{"compound": "CoPtCu", "space_group": "I4mm", "method": "PBEsol", "cell volume per atom [A^3/atom]": 12.5}
{"compound": "V8Al", "space_group": "I4/mmm", "method": "PBEsol", "cell volume per atom [A^3/atom]": 13.3}